DFT results

## Pca21 HfO2(110) on P-4m2 AlInP2(100) [zincblende (110)]
r2SCAN+rVV10 results
ideal work of separation: 1.33 J m-2
closest atomic contact across the interface: 1.72 Å
interface dipole Δ: -2.09 eV

## hafnium oxide (110) [Fm-3m]/niobium pentoxide (100) [C2/c] junction
r2SCAN+rVV10 results
ideal work of separation: 2.32 J m-2
closest atomic contact across the interface: 1.93 Å
interface dipole Δ: -2.61 eV

## Im-3m Ra(111) on Pmn21 Cu2HgSiS4(010)
r2SCAN+rVV10 results
remark: this method failed a lab check: work of separation
ideal work of separation: 2.02 J m-2

## PtCoO2(11-20) [R-3m]/AuSn4(010) [Ccce] junction
r2SCAN+rVV10 results
ideal work of separation: 1.79 J m-2
closest atomic contact across the interface: 2.17 Å
work function difference (film minus the substrate): 0.49 eV

## Fm-3m Rh(100) on Cmcm Ta3N5(110)
r2SCAN+rVV10 results
remark: this method failed a lab check: work of separation
ideal work of separation: 2.52 J m-2

## Pt3Sn(111) on SrMoO4(001) (scheelite structure)
r2SCAN+rVV10 results
remark: this method failed a lab check: a work of adhesion's change between two substrates
ideal work of separation: 0.65 J m-2
effective work of adhesion min(W_sep, 2γ_metal): 0.65 J m-2
Young's contact angle: 128 °

## Sn(100) on Ti-ended Ti3AlC2(0001) (312 MAX structure)
r2SCAN+rVV10 results
ideal work of separation: 3.32 J m-2
effective work of adhesion min(W_sep, 2γ_metal): 1.19 J m-2
Young's contact angle: 0 °
metal–substrate distance: 2.34 Å

## CuAl(001) [C2/m]/HfRu(111) [Pm-3m] junction
r2SCAN+rVV10 results
ideal work of separation: 4.50 J m-2
closest atomic contact across the interface: 2.46 Å
work function difference (film minus the substrate): -0.28 eV

## La2Pd2O5(110) [P42/m]/SrGa4O7(100) [C2/c] junction
r2SCAN+rVV10 results
ideal work of separation: 2.53 J m-2
closest atomic contact across the interface: 1.84 Å
interface dipole Δ: -2.40 eV

## P63/mmc Tl(0001) on P6/mmm TaB2(10-11)
r2SCAN+rVV10 results
ideal work of separation: 1.28 J m-2
closest atomic contact across the interface: 2.57 Å
work function difference (film minus the substrate): -0.83 eV

## zinc selenide (110) [F-43m]/silver aluminum sulfide (101) [I-42d] junction
r2SCAN+rVV10 results
ideal work of separation: 0.41 J m-2
closest atomic contact across the interface: 2.27 Å
interface dipole Δ: -0.42 eV

## La10Si8O3(10-10) [P6/mmm]/barium hexafluorotitanate (01-12) [R-3m] junction
r2SCAN+rVV10 results
remark: this method failed a lab check: work of separation
ideal work of separation: 0.95 J m-2

## trinickel silicide (110) [Pm-3m]/aluminum arsenide (110) [F-43m] junction
r2SCAN+rVV10 results
remark: this method failed a lab check: work of separation
ideal work of separation: 2.80 J m-2

## P63/mmc AuSn(10-10) on P21/c As2S3(010)
r2SCAN+rVV10 results
remark: this method failed a lab check: work of separation
ideal work of separation: 0.45 J m-2

## Mo3Al2C(100) [P4132]/tin telluride (100) [Fm-3m] junction
r2SCAN+rVV10 results
remark: this method failed a lab check: work of separation
ideal work of separation: 1.82 J m-2

## zinc telluride (100) [F-43m]/cadmium tin phosphide (100) [I-42d] junction, fit 3
r2SCAN+rVV10 results
work of separation W_sep: 1.68 J m-2
minimum atom–atom separation across the interface: 2.32 Å
interface dipole Δ: 1.21 eV

## lanthanum phosphide (100) [Fm-3m]/cesium bromide (100) [Pm-3m] junction
r2SCAN+rVV10 results
ideal work of separation: 0.38 J m-2
closest atomic contact across the interface: 3.06 Å
interface dipole Δ: -0.14 eV

## niobium(110) in contact with niobium pentoxide (100) (B-type pentoxide structure)
r2SCAN+rVV10 results
remark: this method failed its lab check
ideal work of separation: 3.45 J m-2
effective work of adhesion min(W_sep, 2γ_metal): 3.45 J m-2
Young's contact angle: 67 °

## lithium antimonide (110) [Fm-3m]/thallium fluoroberyllate (001) [Pnma] junction
r2SCAN+rVV10 results
ideal work of separation: 0.75 J m-2
closest atomic contact across the interface: 1.78 Å
interface dipole Δ: 1.91 eV

## CaCd2As2(0001) [P-3m1]/magnesium tetraboride (100) [Pnma] junction
r2SCAN+rVV10 results
ideal work of separation: 1.15 J m-2
closest atomic contact across the interface: 2.63 Å

## FeAl3Si2(001) [Pbcn]/Cu2SnTe3(010) [Imm2] junction
r2SCAN+rVV10 results
ideal work of separation: 1.41 J m-2
closest atomic contact across the interface: 2.36 Å
work function difference (film minus the substrate): 0.17 eV

## silver(111) [Fm-3m]/magnesium pyrovanadate (010) [P-1] junction
r2SCAN+rVV10 results
remark: this method failed a lab check: work of separation
ideal work of separation: 0.53 J m-2

## P42/nmc ZrO2(001) on Cmcm Ca3VN3(100)
r2SCAN+rVV10 results
ideal work of separation: 1.53 J m-2
closest atomic contact across the interface: 2.05 Å
interface dipole Δ: 1.80 eV

## chromium aluminum carbide (0001) [P63/mmc]/tungsten(111) [Im-3m] junction
r2SCAN+rVV10 results
ideal work of separation: 4.94 J m-2
closest atomic contact across the interface: 2.22 Å
work function difference (film minus the substrate): 0.37 eV

## Pd(001) on ScPO4(100) (zircon structure)
r2SCAN+rVV10 results
remark: this method failed a lab check: a work of adhesion's change between two substrates
ideal work of separation: 0.83 J m-2
effective work of adhesion min(W_sep, 2γ_metal): 0.83 J m-2
Young's contact angle: 127 °

## hafnium(10-10) [P63/mmc]/lanthanum oxyselenide (01-11) [P-3m1] junction
r2SCAN+rVV10 results
remark: this method failed a lab check: work of separation
ideal work of separation: 1.66 J m-2

## scandium trialuminide (110) [Pm-3m]/pentatungsten trisilicide (110) [I4/mcm] junction
r2SCAN+rVV10 results
ideal work of separation: 3.34 J m-2
closest atomic contact across the interface: 2.44 Å
work function difference (film minus the substrate): -0.61 eV

## bismuth trifluoride (101) [Pnma]/Ba3W2O9(11-23) [R-3c] junction
r2SCAN+rVV10 results
ideal work of separation: 0.91 J m-2
closest atomic contact across the interface: 2.09 Å
interface dipole Δ: 1.01 eV

## gadolinium oxide (110) [Ia-3]/beryllium selenide (110) [F-43m] junction
r2SCAN+rVV10 results
ideal work of separation: 1.89 J m-2
closest atomic contact across the interface: 1.53 Å
interface dipole Δ: -3.35 eV

## bismuth oxyfluoride (001) [P4/nmm]/copper(I) bromide (100) [F-43m] junction
r2SCAN+rVV10 results
ideal work of separation: 0.30 J m-2
closest atomic contact across the interface: 2.29 Å
interface dipole Δ: -0.26 eV

## yttrium oxyfluoride (0001) [R-3m]/tin dioxide (100) [P42/mnm] junction
r2SCAN+rVV10 results
ideal work of separation: 1.14 J m-2
closest atomic contact across the interface: 2.04 Å
interface dipole Δ: -1.09 eV

## nickel monoaluminide (110) [Pm-3m]/yttrium disilicide (11-20) [P6/mmm] junction
r2SCAN+rVV10 results
ideal work of separation: 2.10 J m-2
closest atomic contact across the interface: 2.25 Å
work function difference (film minus the substrate): 1.14 eV